formula	space group	case	method	remark	result
CCd2Rb4S2	P4/mmm	-	PET-MAD-S 1.6 (machine-learned potential)	-	ΔHf -0.03 eV atom⁻¹
MoSeTe	-	two-dimensional structure, -1.2% in-plane biaxial strain	HSE06@PBE	doubtful	electron affinity χ 3.77 eV
RbKLa2Te4	C2/m	+1.5% uniaxial strain along [001]	MACE-MPA-0 (machine-learned potential)	-	cell volume per atom 41.3 Å³/atom
NbSi4Y	I4/mmm	-	GGA-PBE	-	density of states N(E) averaged over approximately EF ± 0.2 eV 0.598 states/eV per atom
Sb2Ge3O9	-	sheet, +1.5% uniaxial strain in its plane, at right angles to a shortest lattice vector, other dimensions held	LAK	doubtful	electron effective mass m* 5.98 mₑ
Mo2SSe2Te	P3m1	biaxially strained by +0.75% in the (0001) plane	rSCAN	-	electron effective mass m* 0.60 mₑ
YSc2InN4	P4/mmm	-	SevenNet-0 (machine-learned potential)	-	B0 193 GPa
N5NbTi3Zr	I4mm	biaxially strained by +2.4% in the (001) plane	CHGNet 0.3.0 (machine-learned potential)	-	strain energy 11.16 meV/atom; mean in-plane stress (negative in compression) 6.967 GPa